r²SCAN+rVV10 run on Ag(111) (Fm-3m)/ZnAs2(100) (P2_1/c) finished: smallest cross-interface atomic separation = 2.55 Å, interface dipole Δ = 0.303 eV
r²SCAN+rVV10 run on C(0001) (P6_3/mmc)/K2S(111) (Fm-3m) finished: smallest cross-interface atomic separation = 3.15 Å, interface dipole Δ = 1.18 eV
r²SCAN+rVV10 run on TaC(100) (Fm-3m)/KH(100) (Fm-3m) finished: smallest cross-interface atomic separation = 1.92 Å, interface dipole Δ = 2.31 eV
r²SCAN+rVV10 run on LuIr2(110) (Fd-3m)/CaCN2(01-12) (R-3m) finished: smallest cross-interface atomic separation = 2.08 Å, interface dipole Δ = 1.65 eV
r²SCAN+rVV10 run on MnAl(001) (P4/mmm)/ZnAl2O4(110) (Fd-3m), lattice match 2 finished: smallest cross-interface atomic separation = 2.04 Å, interface dipole Δ = -0.608 eV
r²SCAN+rVV10 run on FePd(001) (P4/mmm)/CaSnO3(100) (Pnma) finished: smallest cross-interface atomic separation = 1.92 Å, interface dipole Δ = 0.380 eV
r²SCAN+rVV10 run on Ta2C(0001) (P-3m1)/BaO(100) (Fm-3m) finished: smallest cross-interface atomic separation = 1.95 Å, interface dipole Δ = 4.14 eV
r²SCAN+rVV10 run on Fm-3m Cu(100) on I-42d CaGeN2(001), fit 2 finished: smallest cross-interface atomic separation = 1.96 Å, interface dipole Δ = 0.777 eV
r²SCAN+rVV10 run on Ta(111) (Im-3m)/AlF3(0001) (R-3c), lattice match 4 finished: smallest cross-interface atomic separation = 2.07 Å, interface dipole Δ = -3.00 eV
r²SCAN+rVV10 run on Nb(110) (Im-3m)/LaAlO3(110) (Pm-3m) finished: smallest cross-interface atomic separation = 2.16 Å, interface dipole Δ = 1.63 eV
r²SCAN+rVV10 run on PtCoO2(01-12) (R-3m)/YInO3(11-20) (P6_3cm) finished: smallest cross-interface atomic separation = 1.81 Å, interface dipole Δ = 0.0717 eV
r²SCAN+rVV10 run on TaSb2(001) (C2/m)/CdS(11-20) (P6_3mc), lattice match 2 finished: smallest cross-interface atomic separation = 2.44 Å, interface dipole Δ = -0.880 eV
r²SCAN+rVV10 run on HoTe(100) (Fm-3m)/ThOSe(001) (P4/nmm) finished: smallest cross-interface atomic separation = 2.84 Å, interface dipole Δ = -1.55 eV
r²SCAN+rVV10 run on Al(110) (Fm-3m)/InGa3N4(010) (Cm) [wurtzite (11-20)] finished: smallest cross-interface atomic separation = 1.86 Å, interface dipole Δ = 0.00680 eV
r²SCAN+rVV10 run on TaC(100) (Fm-3m)/MgF2(110) (P4_2/mnm) finished: smallest cross-interface atomic separation = 2.25 Å, interface dipole Δ = 0.0680 eV
r²SCAN+rVV10 run on ZrAl3(001) (I4/mmm)/BeAl2O4(010) (Pnma) finished: smallest cross-interface atomic separation = 2.14 Å, interface dipole Δ = 0.764 eV
r²SCAN+rVV10 run on Pnnm PtGe2(101) on P63/mmc BN(0001) finished: smallest cross-interface atomic separation = 3.34 Å, interface dipole Δ = 0.504 eV
r²SCAN+rVV10 run on Tc(10-10) (P6_3/mmc)/CsH(100) (Fm-3m) finished: smallest cross-interface atomic separation = 1.82 Å, interface dipole Δ = 3.94 eV
r²SCAN+rVV10 run on P63/mmc Hf(10-11) on I-42d CuBSe2(110) finished: smallest cross-interface atomic separation = 2.30 Å, interface dipole Δ = -0.124 eV
r²SCAN+rVV10 run on Fm-3m TiN(100) on P-421m BaTe3(001), fit 2 finished: smallest cross-interface atomic separation = 2.85 Å, interface dipole Δ = -1.96 eV
r²SCAN+rVV10 run on HoTl(100) (Pm-3m)/NaCl(100) (Fm-3m) finished: smallest cross-interface atomic separation = 2.75 Å, interface dipole Δ = 1.66 eV
r²SCAN+rVV10 run on C(0001) (P6_3/mmc)/SrCu2O2(101) (I4_1/amd) finished: smallest cross-interface atomic separation = 3.01 Å, interface dipole Δ = 1.02 eV
r²SCAN+rVV10 run on P63/mcm Hf5Si3(0001) on P63mc CdSe(11-20) finished: smallest cross-interface atomic separation = 2.63 Å, interface dipole Δ = -1.38 eV
r²SCAN+rVV10 run on Co(10-10) (P6_3/mmc)/BaCu4S3(010) (Cmcm) finished: smallest cross-interface atomic separation = 2.28 Å, interface dipole Δ = 2.48 eV
r²SCAN+rVV10 run on P63/m Ti3Se4(10-10) on F-43m AlAs(110) finished: smallest cross-interface atomic separation = 2.51 Å, interface dipole Δ = -0.838 eV
r²SCAN+rVV10 run on Al(100) (Fm-3m)/NdCuS2(011) (P2_1/c) finished: smallest cross-interface atomic separation = 2.33 Å, interface dipole Δ = 0.252 eV
r²SCAN+rVV10 run on YB6(111) (Pm-3m)/AlAs(110) (F-43m) finished: smallest cross-interface atomic separation = 2.07 Å, interface dipole Δ = -0.266 eV
r²SCAN+rVV10 run on NiAl(110) (Pm-3m)/BaMg2P2(0001) (P-3m1), lattice match 2 finished: smallest cross-interface atomic separation = 2.38 Å, interface dipole Δ = 1.92 eV
r²SCAN+rVV10 run on Al(100) (Fm-3m)/BaCu4S3(010) (Cmcm), lattice match 2 finished: smallest cross-interface atomic separation = 3.42 Å, interface dipole Δ = 1.55 eV
r²SCAN+rVV10 run on Pt(111) (Fm-3m)/CsAu(110) (Pm-3m) finished: smallest cross-interface atomic separation = 2.72 Å, interface dipole Δ = 3.17 eV
r²SCAN+rVV10 run on MnPt(110) (P4/mmm)/RbLuSe2(0001) (R-3m) finished: smallest cross-interface atomic separation = 3.73 Å, interface dipole Δ = 2.92 eV
r²SCAN+rVV10 run on SmRh(110) (Pm-3m)/Ba3Nb2O8(01-15) (R-3m) finished: smallest cross-interface atomic separation = 2.18 Å, interface dipole Δ = 1.23 eV